We ran PBEsol on rescaled r2SCAN geometries on the H-H pair (interstitial H) in aluminium (Al) (space group Fm-3m) (108-site cell, d(H–H) = 2.79 Å, 1 host neighbor in common, CN(H–Al) = 4 for each) (remark: not checked against measurements; takes r2SCAN's k-mesh correction, which is too large for this functional) and found that its binding energy Eb (positive values indicate an attractive interaction) is -0.029 eV.
We ran r2SCAN-D4//ωB97X-D3(BJ) on the gas-phase reaction WCl5 + SiH(OSiH3)3 → WHCl4 + SiCl(OSiH3)3 (second reactant: a molecular model of a hydride; surface modeled: silica) (remark: not checked against measurements; strong spin-orbit coupling is left out) and found that its enthalpy of activation at 298 K (doublet pathway, from separated reactants) is 40.8 kJ mol⁻¹.
We ran PBE0-D3(BJ) on r2SCAN+rVV10 geometries on the reaction Mg-O + H2O → Mg-OH + H-O of one molecule with one Mg-O bond in amorphous CaMgSi2O6 (at one 1.97 Å bond picked as typical, with the attacked Mg bonded to 6 O, and the leaving O to 1 Si, 1 Mg and 1 Ca at angles of 101° and 129° to the bond) (remark: the same calculation in r2SCAN+rVV10 missed its lab check on reaction energies; a learned potential made the glass; other bonds change too; the search is unsure in glasses with a metal; the attacked bond doesn't fully break) and found that its ΔE_rxn (vs. free molecule + empty glass, negative = favourable) is 0.28 eV.
We ran PBEsol on rescaled r2SCAN geometries on a free-standing 1.2 nm diameter [100] nanowire of TaP (space group I41md) (24 atoms per repeat, as Ta12P12) (remark: not checked against measurements) and found that its energy ΔE above the bulk crystalline phase (T = 0 K) is 0.914 eV per atom and its surface excess energy based on nominal area at 0 K is 2.83 J m-2.
When the point defect Mg_Hf in monoclinic hafnium dioxide (space group P2_1/c) (overall spin moment 1 μB when the defect charge is -1, 0 μB when it is -2) is calculated with HSE (remark: one charge is never the lowest (negative U); such energies were too low in their lab check), the classical (Franck-Condon) emission energy for radiative electron capture at charge -1 is 3.27 eV.
When the TaC(100)-supported Pt_6 cluster (bare support) (most stable configuration found, no reaction with the surface) is calculated with RPBE (remark: the same calculation in r2SCAN+rVV10 missed its lab check; a larger cell may hold a lower, longer shape), the detachment energy of one atom to an isolated adatom is 0.44 eV.
We ran LAK on r2SCAN geometries on an O atom (bonded to 3 In and 1 Zn; 3.24 Å from the defect) at an O vacancy holding one H (charge +1; as H on metal; the missing O was bonded to 3 In and 1 Zn; nearest metals In at 1.9 Å, In at 2.5 Å, Zn at 2.6 Å, In at 2.7 Å and In at 3.3 Å) in amorphous oxide with a metal composition of In:Ga:Zn = 2:1:1 (remark: such values missed their lab check; a learned potential made the glass; includes a lasting rearrangement of the glass) and found that its nuclear quadrupole coupling constant C_Q of ¹⁷O is 2.16 MHz.
When the reaction Ni(PF3)4(g) + 1/2 [AlCl3]2(g) + 3/2 H2(g) → NiAl(s) + 4 PF3(g) + 3 HCl(g) is calculated with optB88-vdW//rev-vdW-DF2 (remark: this method missed its lab check, putting depositions too far uphill), the ΔE_elec of reaction is 4.51 eV, the ΔG_rxn (200 °C, each gas at 1 bar) is 1.28 eV, the ΔG_rxn (300 °C, each gas at 1 bar) is 0.66 eV and the ΔG_rxn (400 °C, each gas at 1 bar) is 0.06 eV.
When RuAl2 (space group I4/mmm) (at the r2SCAN equilibrium geometry) is calculated with PBEsol + Boltzmann transport with a constant mean free path (remark: the same calculation in r2SCAN missed its lab check; its Fermi surface is small, so slight doping could change this greatly; it has a gap, or nearly one, in some functional, so may be no metal), the apparent charge-carrier density from the modulus of the mean Hall constant at 295 K is 0.203 ×10²² cm⁻³ and the μ_Hall/ℓ (T = 295 K, MFP ℓ in nm) is 1.93 cm² V⁻¹ s⁻¹.
We ran PBE0-D3(BJ) on the gas-phase reaction Ta(NMe2)5 + H2O → Ta(NMe2)4(OH) + HNMe2 (remark: not checked against measurements; the reactants first form a complex; the barrier from the reactants' complex may be much higher) and found that its one-step enthalpic barrier at 298 K, measured from the isolated reactants is -12.8 kJ mol⁻¹ and its single-step activation entropy from isolated reactants at T = 298 K, p = 1 bar is -165 J/(mol K).
We ran HSE06 on r2SCAN+rVV10 geometries on an isolated slab with 8 metal-atom layers built from bulk ferroelectric Pca21 ZrO2 in the (011) orientation (polar axis c, with 1 × (O added as a peroxide) on each face per 38 Å² cell, faces named by its polarization as cut) (remark: not checked against measurements; the film left that phase as it relaxed, and what it became depends on the search) and found that its surface excess energy per unit area relative to the parent crystal and gaseous O2 at 0 K, averaged over both sides is 1.282 J m-2, its energy with respect to the bulk monoclinic (P21/c) phase and isolated O2 at 0 K is 441.2 meV per cation and its vacuum level of the positively polarized surface relative to the negatively polarized surface is -0.01 eV.
We ran HSE06 on r2SCAN geometries on an O atom (neighbours Ga at 1.83 Å (which has 4 O), Zn at 1.91 Å (2 O), Zn at 1.95 Å (4 O); 3.79 Å from the defect) at an O vacancy holding one H (charge 0; as H on metal; the missing O was bonded to 4 Zn; nearest metals Zn at 1.7 Å, Zn at 2.1 Å, Zn at 2.2 Å, Zn at 2.7 Å and Ga at 3.2 Å) in amorphous gallium-zinc oxide (1:5 Ga:Zn) (remark: not checked against measurements; a learned potential made the glass; it may ionize in a larger cell; this form is never the stable one in HSE06) and found that its ¹⁷O isotropic hyperfine coupling constant is -73.6 MHz, its principal ¹⁷O HFCC (smallest in magnitude) is -67.6 MHz, its ¹⁷O HFC tensor principal value of intermediate magnitude is -68.3 MHz and its largest-magnitude ¹⁷O A-tensor principal component is -85.0 MHz.
We ran LAK on r2SCAN geometries on a Zn atom (neighbours O at 1.95, 1.97, 1.99 and 2.05 Å; nearest metal Zn at 3.03 Å; 4.53 Å from the defect) at an O vacancy (charge +1; the missing O was bonded to 2 Ga and 2 Zn; nearest metals Ga at 1.8 Å, Zn at 1.9 Å, Ga at 2.4 Å, Zn at 2.4 Å and Ga at 3.5 Å) in amorphous oxide with a metal composition of In:Ga:Zn = 1:3:6 (remark: not checked against measurements; a learned potential made the glass; the isotropic part lacks core polarization; this form is never the stable one in HSE06) and found that its isotropic ⁶⁷Zn hyperfine coupling constant is 6.4 MHz, its smallest-magnitude principal component of the zinc-67 hyperfine interaction is 5.7 MHz, its principal ⁶⁷Zn hyperfine coupling constant of intermediate magnitude is 6.2 MHz and its ⁶⁷Zn HFC tensor principal value of greatest magnitude is 7.3 MHz.
We ran r2SCAN + T-matrix and Boltzmann transport on the point defect Li_Mg in magnesium monoxide (MgO) (space group Fm-3m) (charge state -1, free-carrier scattering neglected) (remark: this method missed its lab check on dopants that give free carriers; the defect's scattering is probably a little low) and found that its n_defect for a 10% reduction in κL at 300 K is 1.2e+20 cm⁻³.
We ran LAK on SrAu3Ge (space group P4/nmm) (r2SCAN structure) and found that its resistivity–mean free path product for transport along a, constant-λ approximation is 16.9 ×10⁻¹⁶ Ω m², its product of bulk resistivity and electron mean free path for current along c, with constant mean free path is 11.7 ×10⁻¹⁶ Ω m² and its ρ×λ figure of merit (constant mean free path, from the isotropic average of the conductivity tensor) is 14.7 ×10⁻¹⁶ Ω m².
When the gas-phase reaction Ti(C5Me5)(OMe)3 + H2 → Ti(C5Me5)H(OMe)2 + MeOH is calculated with transition-state theory on ωB97M-V//PBE0-D3(BJ) (remark: not checked against measurements), the log10 of the reaction frequency per molecule (s⁻¹) in 100 Pa of co-reactant at 200 °C is -11.2, the log10 of the reaction frequency per molecule (s⁻¹) in 100 Pa of co-reactant at 300 °C is -8.6 and the log10 of the reaction frequency per molecule (s⁻¹) in 100 Pa of co-reactant at 400 °C is -6.8.